{"compound": "rhombohedral Hf2Ti2C3", "space_group": "R-3m, #166", "method": "DFT (PBEsol)", "ρ [g/cm^3]": 9.13, "E_compound − E_competing phases [meV atom⁻¹]": 83, "N(EF) [per eV per atom]": 0.42}
{"compound": "tetragonal Pd3As", "space_group": "I-4, #82", "method": "r2SCAN meta-GGA", "ρ [g/cm^3]": 10.69, "E_compound − E_competing phases [meV atom⁻¹]": -23, "cohesive energy per atom [eV/atom]": 4.16, "N(EF) [per eV per atom]": 0.38, "experimental value": "density = 10.88 g/cm³ (Fe3P type)"}
{"compound": "CsPt2S3", "space_group": "R-3m", "method": "r2SCAN meta-GGA", "ρ [g/cm^3]": 6.59, "E_compound − E_competing phases [meV atom⁻¹]": -57, "cohesive energy per atom [eV/atom]": 4.32}
{"compound": "orthorhombic Ir3Zn5", "space_group": "Cmmm, #65", "method": "r2SCAN meta-GGA", "ρ [g/cm^3]": 13.73, "E_compound − E_competing phases [meV atom⁻¹]": 49, "cohesive energy per atom [eV/atom]": 3.82, "N(EF) [per eV per atom]": 0.35}
{"compound": "BiSbTe2S", "space_group": "R3m", "method": "r2SCAN meta-GGA", "ρ [g/cm^3]": 6.37, "E_compound − E_competing phases [meV atom⁻¹]": 6, "cohesive energy per atom [eV/atom]": 2.72}
{"compound": "hexagonal NbReSi", "space_group": "P-62m, #189", "method": "r2SCAN meta-GGA", "ρ [g/cm^3]": 11.45, "E_compound − E_competing phases [meV atom⁻¹]": 9, "cohesive energy per atom [eV/atom]": 6.78, "N(EF) [per eV per atom]": 0.70}
{"compound": "monoclinic LaSeBr", "space_group": "P21/c, #14", "method": "r2SCAN+rVV10", "ρ [g/cm^3]": 5.14, "E_compound − E_competing phases [meV atom⁻¹]": 17, "cohesive energy per atom [eV/atom]": 5.12}
{"compound": "UGa2", "space_group": "P6/mmm", "method": "r2SCAN meta-GGA", "ρ [g/cm^3]": 9.82, "cohesive energy per atom [eV/atom]": 4.10, "N(EF) [per eV per atom]": 0.637, "experimental value": "density = 10.3 g/cm³ (AlB2 type, 298 K, X-ray density, X-ray diffraction)"}
{"compound": "tetragonal HgPb2Bi2", "space_group": "I4/mmm, #139", "method": "r2SCAN+rVV10", "ρ [g/cm^3]": 9.41, "E_compound − E_competing phases [meV atom⁻¹]": 120, "cohesive energy per atom [eV/atom]": 2.29, "N(EF) [per eV per atom]": 0.34}
{"compound": "orthorhombic Co3Ga2Ge", "space_group": "Cmmm, #65", "method": "r2SCAN meta-GGA", "ρ [g/cm^3]": 9.20, "E_compound − E_competing phases [meV atom⁻¹]": 56, "cohesive energy per atom [eV/atom]": 4.06, "N(EF) [per eV per atom]": 0.34}
{"compound": "cubic Ca6HfO8", "space_group": "Fm-3m, #225", "method": "r2SCAN+rVV10", "ρ [g/cm^3]": 4.24, "E_compound − E_competing phases [meV atom⁻¹]": 21, "cohesive energy per atom [eV/atom]": 6.25}
{"compound": "orthorhombic MoRu2", "space_group": "Cmcm, #63", "method": "r2SCAN meta-GGA", "ρ [g/cm^3]": 11.63, "E_compound − E_competing phases [meV atom⁻¹]": 79, "cohesive energy per atom [eV/atom]": 6.04, "N(EF) [per eV per atom]": 0.95}
{"compound": "monoclinic YAlSe3", "space_group": "P21/c, #14", "method": "r2SCAN meta-GGA", "ρ [g/cm^3]": 4.23, "E_compound − E_competing phases [meV atom⁻¹]": 47, "cohesive energy per atom [eV/atom]": 4.61}
{"compound": "chalcopyrite CuGaS2", "space_group": "I-42d, #122", "method": "r2SCAN+rVV10", "ρ [g/cm^3]": 4.46, "E_compound − E_competing phases [meV atom⁻¹]": -67, "cohesive energy per atom [eV/atom]": 4.04, "experimental value": "density = 4.35 g/cm³ (chalcopyrite)"}
{"compound": "trigonal CdGe2I6", "space_group": "P-31m, #162", "method": "r2SCAN+rVV10", "ρ [g/cm^3]": 5.27, "E_compound − E_competing phases [meV atom⁻¹]": 5, "cohesive energy per atom [eV/atom]": 2.46}
{"compound": "cubic In4SnSe4", "space_group": "Pa-3, #205", "method": "r2SCAN+rVV10", "ρ [g/cm^3]": 5.70, "E_compound − E_competing phases [meV atom⁻¹]": -17, "cohesive energy per atom [eV/atom]": 3.36}
{"compound": "tetragonal Ga2SiS", "space_group": "I-42d, #122", "method": "r2SCAN+rVV10", "ρ [g/cm^3]": 3.89, "E_compound − E_competing phases [meV atom⁻¹]": 56, "cohesive energy per atom [eV/atom]": 3.82}
{"compound": "URuSb2", "space_group": "P4/nmm", "method": "r2SCAN meta-GGA", "ρ [g/cm^3]": 10.56, "E_compound − E_competing phases [meV atom⁻¹]": -10, "cohesive energy per atom [eV/atom]": 4.73, "N(EF) [per eV per atom]": 0.68}
{"compound": "rhombohedral CrFe11Si4", "space_group": "R-3m, #166", "method": "r2SCAN meta-GGA", "ρ [g/cm^3]": 7.28, "E_compound − E_competing phases [meV atom⁻¹]": 44, "cohesive energy per atom [eV/atom]": 4.76, "N(EF) [per eV per atom]": 0.61}
{"compound": "tetragonal PbPdF4", "space_group": "I4/mcm, #140", "method": "optB86b-vdW", "ρ [g/cm^3]": 6.83, "E_compound − E_competing phases [meV atom⁻¹]": -16, "experimental value": "density = 6.92 g/cm³ (KBrF4 type, X-ray)"}
{"compound": "orthorhombic SrDy2O4", "space_group": "Pnma, #62", "method": "r2SCAN meta-GGA", "ρ [g/cm^3]": 7.76, "E_compound − E_competing phases [meV atom⁻¹]": -9}
{"compound": "cubic Fe", "space_group": "Im-3m, #229", "system": "spin-paired calculation", "method": "r2SCAN meta-GGA", "ρ [g/cm^3]": 9.16, "cohesive energy per atom [eV/atom]": 3.61, "N(EF) [per eV per atom]": 2.641, "experimental value": "Fe (Im-3m): cohesive energy = 415.5 kJ/mol (heat of sublimation); Fe (α, Im-3m): density = 7.87 g/cm³"}
{"compound": "Er3RuC4", "space_group": "Immm", "method": "r2SCAN meta-GGA", "ρ [g/cm^3]": 10.11, "E_compound − E_competing phases [meV atom⁻¹]": 20, "N(EF) [per eV per atom]": 0.39}
{"compound": "CuAu-type NiPt", "method": "r2SCAN meta-GGA", "ρ [g/cm^3]": 16.06, "E_compound − E_competing phases [meV atom⁻¹]": -14, "cohesive energy per atom [eV/atom]": 5.30, "N(EF) [per eV per atom]": 1.01}
{"compound": "trigonal Sc2CoCuSn2", "space_group": "P3m1, #156", "method": "DFT (PBEsol)", "ρ [g/cm^3]": 6.97, "E_compound − E_competing phases [meV atom⁻¹]": 36, "N(EF) [per eV per atom]": 0.57}
{"compound": "orthorhombic PrGaTe2", "space_group": "Cmcm, #63", "method": "r2SCAN+rVV10", "ρ [g/cm^3]": 6.03, "E_compound − E_competing phases [meV atom⁻¹]": 39, "N(EF) [per eV per atom]": 0.10}
{"compound": "BaTiF6", "space_group": "R-3m", "method": "r2SCAN+U+rVV10", "ρ [g/cm^3]": 4.42, "E_compound − E_competing phases [meV atom⁻¹]": -98}
{"compound": "cubic BiNiSe", "space_group": "P213, #198", "method": "r2SCAN+rVV10", "ρ [g/cm^3]": 9.72, "E_compound − E_competing phases [meV atom⁻¹]": -1, "cohesive energy per atom [eV/atom]": 3.66, "N(EF) [per eV per atom]": 0.49}
{"compound": "orthorhombic InAs", "space_group": "Pnnm, #58", "method": "r2SCAN+rVV10", "ρ [g/cm^3]": 5.60, "cohesive energy per atom [eV/atom]": 3.14, "experimental value": "InAs (F-43m): cohesive energy = 3.1 eV per atom (298 K); InAs (cubic, F-43m): density = 5.67 g/cm³ (298 K)"}
{"compound": "orthorhombic FeAlTiO5", "space_group": "Cmc21, #36", "method": "r2SCAN+U", "ρ [g/cm^3]": 4.05, "E_compound − E_competing phases [meV atom⁻¹]": 37}
{"compound": "hexagonal Mn3NiP2", "space_group": "P-62m, #189", "method": "r2SCAN meta-GGA", "ρ [g/cm^3]": 6.40, "E_compound − E_competing phases [meV atom⁻¹]": 20, "cohesive energy per atom [eV/atom]": 4.11, "N(EF) [per eV per atom]": 0.36}
{"compound": "wurtz-stannite Cu2MgSiS4", "method": "r2SCAN+rVV10", "ρ [g/cm^3]": 3.46, "E_compound − E_competing phases [meV atom⁻¹]": 9, "cohesive energy per atom [eV/atom]": 4.25, "experimental value": "density = 3.392 g/cm³ (orthorhombic, from X-ray cell)"}